## amorphous HfO2 surface bearing 6.7 OH groups per nm², reaction O-H* + HfCl4 → O-HfCl3* + HCl at a full inhibitor layer of pinacolborane (bound by HBpin + H* → BC6H12O2* + H2; 3.3 per nm²), less one molecule per cell,, 1.19 nm² cell
HSE06-D3(BJ)//r2SCAN+rVV10 results
remark: not checked against measurements; one patch of a glass that a learned potential made; the top may be a constrained point on the way into the layer
transition-state energy (relative to the separated reactants): -0.70 eV
shift of the transition-state energy by the inhibitor (inhibited less uninhibited surface, each at its best site): 1.07 eV

## bare Cu(111) slab, reaction Ru(chd)(CO)3 → Ru(chd)(CO)2* + CO* (Ru(chd)(CO)3 = tricarbonyl(1,3-cyclohexadiene)ruthenium) at a full inhibitor layer of butanethiol (bound by BuSH → C4H9S* + ½ H2; 6.1 per nm²), 1.48 nm² cell, gas at 10 Pa
transition-state theory on r2SCAN+rVV10 results
remark: not checked against measurements; a surface atom is drawn up, over an unknown barrier; from a constrained structure, not a true saddle; with estimated vibrations
log10 of the prefactor of the reaction from the adsorbed state in s⁻¹ (250 °C): 12.5
log10 of the rate constant of the reaction from the adsorbed state in s⁻¹ (250 °C): -31.6

## amorphous SiO2 with 4.1 OH per nm², reaction O-H* + Ni(dmap)2 → O-Ni(dmap)* + Hdmap (Ni(dmap)2 = bis(1-dimethylamino-2-propoxo)nickel), 1.45 nm² cell, gas at 10 Pa
transition-state theory on ωB97M-V//r2SCAN+rVV10 results
remark: r2SCAN+rVV10 missed its lab check on sticking probabilities; a spin crossing wasn't calculated; a structure isn't fully relaxed; an unconfirmed saddle; its electronic state is in doubt; one patch of a glass that a learned potential made; the path was followed in a higher electronic state; the slab has a lower form; with estimated vibrations
Arrhenius activation energy of the reaction from the adsorbed state (250 °C): 0.37 eV
log10 of the rate constant of the reaction from the adsorbed state in s⁻¹ (250 °C): 6.2
log10 of the reverse rate constant in s⁻¹ (250 °C): 4.8
log10 of the reaction probability per collision (250 °C): 0.0

## ZnO(0001) (wurtzite, hydroxylated, bridging OH 5.6/nm²), tetrakis(dimethylamido)hafnium adsorbed on a full inhibitor layer of aniline (bound by aniline + OH* → C6H6N* + H2O; 4.9 per nm²), less one molecule per cell,, 1.44 nm² cell, gas at 10 Pa
transition-state theory on optB88-vdW//r2SCAN+rVV10 results
remark: not checked against measurements; the polar slab has an unscreened field; with estimated vibrations
log10 of the equilibrium fractional coverage by the intact molecule, ignoring reactions (250 °C): -7.2

## bare Ir(111) slab, HfCl4 adsorbed on a full inhibitor layer of (dimethylamino)trimethylsilane (bound by SiMe3(NMe2) → SiC5H14N* + ½ H2; 1.9 per nm²), less one molecule per cell,, 1.59 nm² cell
transition-state theory on rev-vdW-DF2//r2SCAN+rVV10 results
remark: not checked against measurements; with estimated vibrations
Arrhenius activation energy of molecular desorption (250 °C): 2.03 eV
log10 of the rate constant of molecular desorption in s⁻¹ (150 °C): -7.0
log10 of the rate constant of molecular desorption in s⁻¹ (250 °C): -2.3
log10 of the rate constant of molecular desorption in s⁻¹ (350 °C): 0.8

## bare W(110) slab, reaction Hf(NMe2)4 → C8H23HfN4* + H* (by C-H scission; Hf(NMe2)4 = tetrakis(dimethylamido)hafnium) at a full inhibitor layer of FC6H4NH2 (bound by FC6H4NH2 → C6H5NF* + ½ H2; 2.7 per nm²), 1.48 nm² cell
r2SCAN+rVV10 results
remark: other bonds change too
reacting C-H distance at the transition state: 1.49 Å
reacting H-W distance at the transition state: 3.15 Å
reacting C-W distance at the transition state: 3.57 Å

## β-Si3N4(0001) with 6.0 OH and 6.0 NH per nm², carrying the product of Ru(chd)(CO)3 → Ru(chd)(CO)2* + CO, reaction Ru(chd)(CO)2* + H2 → Ru(chd)(CO)2(H2) (which leaves the surface), 1.50 nm² cell, gas at 10 Pa
transition-state theory on ωB97M-V//r2SCAN+rVV10 results
remark: not checked against measurements; the reference surface relaxed to a lower form; the slab has a lower form
log10 of the net rate per site in s⁻¹, ignoring competing reactions (150 °C): -0.4
log10 of the net rate per site in s⁻¹, ignoring competing reactions (250 °C): 0.5
log10 of the net rate per site in s⁻¹, ignoring competing reactions (350 °C): 1.1
log10 of the net rate per site in s⁻¹, ignoring competing reactions (450 °C): 1.6

## bare Ru(0001) slab, HfCl4 adsorbed on a full inhibitor layer of imidazole (bound by imidazole → C3H3N2* + ½ H2; 4.4 per nm²), less one molecule per cell,, 1.57 nm² cell
r2SCAN+rVV10 results
shortest distance from the molecule's Cl to the surface's Ru: 2.46 Å
shortest distance from the molecule's Hf to an inhibitor's N: 2.27 Å
height of the precursor's Hf above the undisturbed layer's top heavy atom: -0.1 Å
net Bader charge of the adsorbed molecule: -0.02 e

## Si0.5Ge0.5(100)-(2×1), with one H on each dimer atom, Si3H8 adsorbed, 1.22 nm² cell, gas at 10 Pa
transition-state theory on r2SCAN+rVV10 results
remark: not checked against measurements; one random arrangement of the alloy
log10 of the equilibrium fractional coverage by the intact molecule, ignoring reactions (250 °C): -9.3

## bare TiN(100) surface, Mo(CO)6 adsorbed on a full inhibitor layer of octylphosphonic acid (bound by OctPO3H2 → PC8H18O3* + ½ H2; 5.0 per nm²), less one molecule per cell,, 1.78 nm² cell
r2SCAN+rVV10 results
remark: not checked against measurements
molecular adsorption energy (negative if bound): -0.59 eV

## amorphous MoO3 with 4.1 OH per nm² (a model of molybdenum's native oxide), reaction O-H* + MoCl5 → O-MoCl4* + HCl at a full inhibitor layer of (dimethylamino)trimethylsilane (bound by SiMe3(NMe2) + H* → SiC3H9* + C2H7N; 2.7 per nm²), 1.46 nm² cell
r2SCAN+rVV10 results
remark: not checked against measurements; a surface atom is drawn up, over an unknown barrier; from a constrained structure, not a true saddle; may be too low, as electrons probably enter the slab's coarsely sampled conduction band; one patch of a glass that a learned potential made; the true top may be higher
transition-state energy (relative to the separated reactants): -0.47 eV
activation barrier (from the adsorbed state): 0.24 eV
shift of the transition-state energy by the inhibitor (inhibited less uninhibited surface, each at its best site): -0.18 eV

## bare Co(0001) slab, MoCl5 adsorbed on a full inhibitor layer of ethanol (bound by EtOH → C2H5O* + ½ H2; 5.4 per nm²), less one molecule per cell,, 1.47 nm² cell, gas at 10 Pa
transition-state theory on rev-vdW-DF2//r2SCAN+rVV10 results
remark: not checked against measurements; the reference layer relaxed to a lower form; with estimated vibrations
log10 of the equilibrium fractional coverage by the intact molecule, ignoring reactions (400 °C): 0.0

## w-CoO(0001) with a bridging OH density of 5.7 × 10¹⁴ cm⁻² (Co native oxide model), tetrakis(dimethylamido)hafnium adsorbed on a full inhibitor layer of 3-hexyne (bound by hexyne + H* → C6H11*; 2.8 per nm²), less one molecule per cell,, 1.40 nm² cell, gas at 10 Pa
transition-state theory on r2SCAN+rVV10 results
remark: not checked against measurements; it binds more strongly between the inhibitors; rates may be too high at low temperature; with estimated vibrations
log10 of the equilibrium fractional coverage by the intact molecule, ignoring reactions (250 °C): -7.0

## AlN(0001), with NH2 on three in four of the top Al atoms and NH3 on the rest, carrying the product of Mo(cht)(CO)3 → Mo(cht)(CO)2* + CO, reaction Mo(cht)(CO)2* + H2 → MoH(CO)2(cht·H)* (and then MoC9H10O2 leaves to the gas), 1.00 nm² cell, gas at 10 Pa
transition-state theory on ωB97M-V//r2SCAN+rVV10 results
remark: not checked against measurements; an upper limit; the polar slab has an unscreened field
log10 of the net rate per site in s⁻¹, ignoring competing reactions (150 °C): -17.5
log10 of the net rate per site in s⁻¹, ignoring competing reactions (250 °C): -13.4
log10 of the net rate per site in s⁻¹, ignoring competing reactions (350 °C): -10.7
log10 of the net rate per site in s⁻¹, ignoring competing reactions (450 °C): -8.7

## clean distorted cubic-phase TaN(100), H2 adsorbed on a full inhibitor layer of pyridine (bound by pyridine → C5H4N* + ½ H2; 5.2 per nm²), 1.54 nm² cell
RPBE//r2SCAN+rVV10 results
remark: r2SCAN+rVV10 missed its lab check on layers' densities and losses; its electronic state is in doubt; the ideal slab's distortion is peculiar to this cell
molecular adsorption energy (negative if bound): 0.01 eV

## bare Ta(110) vs. a-SiO2 (4.1 OH/nm²), initial uptake of tricarbonyl(trimethylenemethane)ruthenium with no inhibitor, precursor at 10 Pa
transition-state theory on r2SCAN+rVV10 (no better than guessing on published processes) results
remark: this method missed its lab check on sticking probabilities; first steps on ideal surfaces, not a film's selectivity; one patch of a glass that a learned potential made; the reference surface relaxed to a lower form; the slab has a lower form; this approach missed its lab check on selectivity; uptake on Ta(110) may be too high
log10 of the uptake rate on Ta(110) over that on SiO2 (150 °C): 7.6